[HSE06] baddeleyite-type hafnium dioxide, Sn substituting for Hf neighboring S substituting for O (SnHf–SO), charge -1, spin 1/2, on the O site with 3 Hf at a mean 2.08 Å, about C1 symmetry, nucleus: O with 3 Hf at 2.09 to 2.24 Å and 1 Sn at 2.13 Å, 2.13 Å from the atom with the most spin (remark: this charge is never the stable one): ¹⁷O isotropic hyperfine coupling constant = -86.7 MHz, electron–nuclear dipolar coupling constant T for ¹⁷O (A∥ = A_iso + 2T) = -8.99 MHz, ¹⁷O quadrupolar coupling constant C_Q = -1.99 MHz, electric field gradient asymmetry parameter = 0.24, Voronoi spin population of the atom = 0.070 electrons, spin-up minus spin-down s occupation in the atom's PAW sphere = 0.009 electrons
[r2SCAN-D4//ωB97X-D3(BJ)] the gas-phase ligand exchange ScCl3 + SiF4 → ScCl2F + SiClF3 (remark: not checked against measurements): enthalpy of reaction at 298 K = 35.4 kJ/mol
[rev-vdW-DF2] AlCl3 adsorbed on Al-terminated θ-CuAl2(001) precovered with 2.2 hfac per nm², 1.83 nm² cell, hfac: hexafluoroacetylacetonate (remark: this method missed its lab check on clean surfaces; the layer rearranges into a lower form than its reference; the search may have missed a lower arrangement of the layer): adsorption energy ΔE_ads (exothermic negative) = -1.18 eV
[HSE06 on r2SCAN geometries] amorphous 2:3:1 indium-gallium-zinc oxide, Ga atom (bonded to 4 O; 3.52 Å from the defect) at an O vacancy (charge 0; the missing O was bonded to 2 Ga and 1 Zn; nearest metals Ga at 0.9 Å, Ga at 2.0 Å, Zn at 2.2 Å, Zn at 2.9 Å and Ga at 3.2 Å) (remark: such values missed their lab check; a learned potential made the glass; includes a lasting rearrangement of the glass): ⁷¹Ga C_Q = 19.5 MHz
[r²SCAN] CdSe:In (wurtzite, P63mc) with In_Cd on 6.25% of the Cd sublattice, 1.1×10²¹ cm⁻³, neutral dopants in a periodic supercell, lattice constants fixed at the undoped r2SCAN+rVV10 values, without SOC (remark: not checked against measurements): change in energy on doping of the lowest level arising from the conduction band edge splitting = -0.212 eV, spectral weight (split conduction band edge, lowest level) = 92 %, doping-induced shift of the second-lowest level of the split conduction band edge = 0.936 eV, spectral weight of the second-lowest CBM-derived level = 7 %
[LDA on r2SCAN+rVV10 geometries] short-circuited CoSi2(001)/Hf0.5Zr0.5O2(001)/CoSi2(001) capacitor with a ferroelectric Pca2_1 film and Si-terminated electrodes, 8 cation planes thick, ordered alloy, fluorite-type CoSi2 strained to fit the film, abrupt single-domain model, polarization counted from cubic fluorite, with 1/2 O removed and 1/2 F added for each outermost cation at its top interface (remark: not checked against measurements; the electrode is strained by up to 5.1%): difference in electron barrier height averaged over both contacts (upward minus downward polarisation) = 0.34 eV, energy per unit area for upward polarization relative to downward = -0.11 J/m²
[RPBE//rev-vdW-DF2] HCOOH(ads) → HCOO(ads) + H(ads) on Rh(211) at a CH2CHCH2 precoverage of 2.8 nm⁻², 1.07 nm² surface supercell (remark: the reactant is unbound in this method, so this means little): E_TS − E_IS, with the adsorbed reactant as initial state = 0.32 eV
[DD-PBE0 on HSE06 geometries] α-quartz silicon dioxide, Sn substituting for Si neighboring Ga substituting for Si (SnSi–GaSi), charge 0, spin 1/2, about C1 symmetry, nucleus: Si with 4 O at 1.60 to 1.62 Å, 3.79 Å from the atom with the most spin (remark: the isotropic part lacks core polarization): Si-29 contact hyperfine constant = 1.28 MHz, b(²⁹Si) (A∥ = a + 2b) = -0.30 MHz
[HSE06-D3(BJ)//r2SCAN+rVV10] (10-14)-oriented MgCl2 surface, ligand transfer Cl* + Hacnac → acnac* + HCl (acnac = 4-iminopent-2-en-2-olate), which hands acnac to a top Mg atom (originally bonded to 5 Cl), surface unit cell of 1.56 nm² (remark: not checked against measurements; the product has a lower form): ΔE_rxn (separated reactants → separated products) = 0.55 eV, product desorption energy = 0.43 eV
[HISS] interstitial oxygen near the interfaces of a HfO2/SiO2 bilayer dielectric on Si(110), 0.9 Å into the amorphous SiO2 from interface 3, the second interface of SiO2 with HfO2, bonded to 1 Hf + 1 O + 1 Si at charge 0, bonded to 1 Hf + 1 Si at charge -2, Fermi level at the VBM of Si, against O2 molecules (remark: one site in one model; not checked against measurements): formation energy (q = 0) = 1.62 eV
[rev-vdW-DF2] Se on S's site beside a vacancy of S in the same plane in free-standing monolayer 2H-WS2 (remark: not checked against measurements): q = 0 formation energy w.r.t. solid Se and α-S = 3.43 eV
[DD-PBE0 on HSE06 geometries] wurtzite AlN in P63mc, Mg on Al's site next to Si on Al's site, charge +1, spin 1/2, about C1 symmetry, nucleus: Al with 4 N at 1.89 to 1.90 Å, 2.87 Å from the atom with the most spin (remark: rough, as it's sensitive to the k-mesh; the isotropic part lacks core polarization): ²⁷Al isotropic hyperfine coupling constant = 8.88 MHz, b(²⁷Al) = (A_∥ − A_iso)/2 = 0.44 MHz
[rev-vdW-DF2] hydroxylated hexagonal La2O3(0001) at a coverage of 10.0 OH per nm², band of the bend of OH bonded to three La (mixed with the Hf-O stretch of O bonded to Hf and three La; skeletal bend at La bonded to eight O; the 2nd highest in wavenumber of 3 such; one mode per cell) at the reacting site after the step O-HfCl3* + H2O → O-HfCl2(OH)* + HCl (earlier: HfCl4 binds at O-H and loses Cl as HCl), 1.2 nm² supercell (remark: such values missed their lab check in r2SCAN+rVV10; one of several forms of this termination; the product may have lower forms; less sure, as it couples to atoms that were held): ω_harm = 636 cm^-1
[r2SCAN+rVV10] O3 on an otherwise clean Au(111) surface, undissociated, 0.86 molecules/nm² (remark: the real surface's reconstruction is left out): deformation energy of the substrate = 0.19 eV, energy cost of distorting the adsorbate from its free geometry to its adsorbed geometry = 0.56 eV, ΔE_int of the deformed adsorbate and slab = -2.12 eV, E_ads,nl (nonlocal dispersion part of the adsorption energy) = -0.28 eV, adsorption ΔZPE = 0.01 eV, highest normal-mode wavenumber of the adsorbate in the harmonic approximation = 908 cm^-1
[r2SCAN on HSE06 geometries] α-germanium, Fe at a substitutional site (FeGe), at the measured lattice, charge -2, spin 2, about D2d symmetry, nucleus: Ge with 1 Fe at 2.40 Å and 3 Ge at 2.44 to 2.45 Å, 2.4 Å from the atom with the most spin, mean of 4 alike: Voronoi spin population of the atom = 0.019 electrons
[r2SCAN+rVV10] (0001) surface of β-Si3N4 covered with NH2 (6.0 nm⁻²) and NH (6.0 nm⁻²), reaction N-H* + SnMe4 → N-SnMe3* + CH4 (first ligand exchange), 1.50 nm² surface cell (remark: not checked against measurements): energy of adsorption of the unreacted species (exothermic taken as negative) = -0.51 eV, ΔE_rxn (separated reactants → separated products) = -0.66 eV, net energy change for adsorption plus surface reaction, starting from separated reactants and excluding product desorption = -0.84 eV, desorption energy of the gas-phase product = 0.18 eV
[HSE06] 4H-carborundum, Ge substituting for Si neighboring Be substituting for Si (GeSi–BeSi), 4H polytype, charge -1, spin 1/2, on the hexagonal site of Si and the hexagonal site of Si, about C1 symmetry, nucleus: Si with 4 C at 1.86 to 1.90 Å, 1.86 Å from the atom with the most spin (remark: the isotropic part lacks core polarization): Si-29 contact hyperfine constant = 28.4 MHz, b(²⁹Si) (A∥ = a + 2b) = -1.37 MHz
[HISS] interstitial O in amorphous In-Ga-Zn oxide (In:Ga:Zn = 1:1:4) (remark: a learned potential made the glass; not checked against measurements; it may sooner change its charge at most sites; a lower hop is often missed): standard deviation over sites of the lowest single-hop barrier (charge 0, the O-O bond passes to another pair of O) = 0.44 eV
[transition-state theory on rev-vdW-DF2 with r2SCAN+rVV10's prefactor] single Cl adatom on uncoated GaAs(110) (remark: the same calculation in r2SCAN+rVV10 missed its lab check on barriers): hop frequency per pathway in the second easiest direction at 25 °C = 2e-07 s⁻¹, hop frequency per pathway in the second easiest direction at 100 °C = 0.0016 s⁻¹, hop frequency per pathway in the second easiest direction at 250 °C = 46 s⁻¹, hop frequency per pathway in the second easiest direction at 400 °C = 14000 s⁻¹
[r2SCAN+rVV10] 1T-hafnium disulphide in P-3m1, No. 164, Pt interstitial defect (Pt_i): platinum Bader net charge at a total defect charge of +4 = 0.61 e, platinum Bader net charge at a total defect charge of +3 = 0.53 e, platinum Bader net charge at a total defect charge of 0 = -0.13 e
[PBEsol ΔSCF on r2SCAN geometries] zinc-blende gallium(III) antimonide, Te substituting for Sb neighboring Ga on the Sb site (TeSb–GaSb), charge -1, atom: Te with 4 Ga at 2.73 to 2.85 Å, part of the defect (remark: such values missed their lab check, which had only other elements; one k-point can split like atoms by about 0.3 eV; less sure, as charge may have moved towards the hole): Te 3d binding energy minus that of tellurium substituting for antimony in charge state +1 = -0.44 eV
[binary-encounter-Bethe (BEB) theory on Hartree-Fock orbitals with an ωB97M-V threshold] gaseous AlMe2(hmds), name: (bis(trimethylsilyl)amido)dimethylaluminium (remark: not checked against measurements): position of the maximum in the electron ionisation cross-section = 72 eV
[ωB97X-V] saddle point for the gas-phase ReCl5 + BH3 → ReHCl4 + BH2Cl ligand-exchange reaction, S = 1 pathway, step 1 of 2: d(B–Cl) for the bond formed by the reaction = 2.56 Å, Mayer bond order for the boron–chlorine bond established in the course of the reaction = 0.17
[PBEsol on HSE06 geometries] InGaZnO4 (indium gallium zinc oxide) in P2/m, No. 10, vacancy on the O sublattice neighboring a vacancy on the O sublattice (VO–VO), Ga and Zn ordered in rows, charge +1, spin 1/2, on the O site with 3 In and 1 Zn at a mean 2.12 Å and the O site with 3 In and 1 Zn at a mean 2.12 Å, about C2h symmetry, nucleus: O with 1 Zn at 1.98 Å and 3 In at 2.15 to 2.17 Å, 3.91 Å from the atom with the most spin, mean of 4 alike (remark: this charge is never the stable one; the sign means little, as η is near 1): ¹⁷O quadrupolar coupling constant C_Q = 1.01 MHz
[r²SCAN] amorphous 1:1:2 indium-gallium-zinc oxide, In atom (bonded to 4 O; 3.74 Å from the defect) at an O vacancy (charge +2; the missing O was bonded to 2 Ga and 1 Zn; nearest metals Zn at 2.6 Å, Ga at 2.9 Å, Ga at 3.0 Å, Zn at 3.1 Å and Zn at 3.2 Å) (remark: such values missed their lab check, which had only other elements; a learned potential made the glass; includes a lasting rearrangement of the glass): ¹¹⁵In nuclear quadrupole coupling constant (C_Q) = 267 MHz, quadrupolar asymmetry parameter η_Q = 0.87
[harmonic transition-state theory on r2SCAN+rVV10//rev-vdW-DF2] Al(CH3)2Cl* dissociation to Al(CH3)Cl* and CH3* on Al-precovered, Al-terminated Al3Ta(110) (17.2 added atoms/nm²), 1.4 nm² surface supercell (remark: the same calculation in rev-vdW-DF2 missed its lab check on clean surfaces' barriers; may be too fast, as any rise to the separated fragments isn't counted): base-10 logarithm of the forward reaction rate constant in s⁻¹ at 200 °C = 8.8, base-10 logarithm of the forward reaction rate constant in s⁻¹ at 300 °C = 9.4, base-10 logarithm of the forward reaction rate constant in s⁻¹ at 400 °C = 9.7, log10 of the reactive sticking coefficient at 300 °C = -0.3
[B3LYP-D4/C-PCM] the aqueous cleavage of the Si-O bond of Si(OH)3-OSi(OH)3 (a cluster model of SiO2) by H3PO4 with H3O⁺, 3 further explicit waters, etchant at 1 mol/L, its parts already together, associative path (remark: this method missed its lab check): Gibbs energy change at 25 °C on going from the structure at the foot of the ωB97M-V barrier to the one at its top = 52.0 kJ/mol
[HSE06 ΔSCF on r2SCAN+rVV10 geometries] bixbyite-phase In2O3(111) after hydroxylation, with 3.4 OH/nm² in bridging positions, surface In atom (bonded to 5 O, and to O of the adsorbate; 1.4 Å below the adsorbate-free surface's top heavy atom; one of 2 alike) beside the adsorbed product of the step O-H* + Ti(OiPr)4 → O-Ti(OiPr)3* + iPrOH, adsorbed at an areal density of 0.56/nm² (remark: its lab check passed, but had no case like this; the product may have lower forms): E_B(In 3d5/2) − E_B(substrate In 3d5/2) = 0.18 eV
[rev-vdW-DF2] the reaction SiClN(C(CH3)(NCH3))(CH3)* → SiN(C(CH3)(NCH3))(CH3)* + Cl* on Co/Si-terminated CoSi2(110) (remark: this method missed its lab check; the saddle is mainly another motion than the bond's breaking): E_TS − E_IS, with the adsorbed reactant as initial state = 0.92 eV
[RPBE on r2SCAN+rVV10 geometries] a shorted capacitor of polar (Pca21) HfO2 (001) between O-ended RuO2(100) electrodes, 8 cation planes thick, rutile RuO2 strained to fit the film, abrupt single-domain model, polarization counted from cubic fluorite, polarized from bottom to top, with one O moved from the film's outermost layer into the electrode at the bottom interface, one per 79 Å², neutral cell (remark: the same calculation in r2SCAN+rVV10 missed its lab check; an electrode reconstructed): O transfer energy from the film into the electrode = 3.75 eV
[harmonic transition-state theory on optB88-vdW//rev-vdW-DF2] HCOOH(ads) → COOH(ads) + H(ads) on Mo(110) at a (CH3)3CN precoverage of 1.7 nm⁻², 1.75 nm² surface supercell (remark: the same calculation in rev-vdW-DF2 missed its lab check on clean surfaces' barriers; any barrier to entering the layer is left out): log10 of the reactive sticking probability at 300 °C, assuming no blocking by the layer = 0.0
[LC-ωPBE-D3(BJ)/SMD//B3LYP-D4] aqueous-phase acidic hydrolysis of the silicon–nitrogen bond by H3O⁺ in silicon nitride modeled as the Si(OH)3-NHSiH3 cluster, associative attack at 1 molar etchant, with 6 more water molecules included explicitly (remark: this method missed its lab check): Gibbs free energy of the reactant complex relative to the separated reactants at 25 °C = 17.3 kJ/mol, ΔG‡(TS1) vs. separated reactants (Si–O formation, 25 °C) = 41.2 kJ/mol, G(adduct intermediate) − G(separated reactants) at 25 °C = 17.8 kJ/mol, G_rel of transition state 2 (H transfer and Si–N bond rupture, 25 °C, zero at the isolated reactants) = 37.7 kJ/mol, ΔG of the product complex vs. separated reactants (25 °C) = -35.9 kJ/mol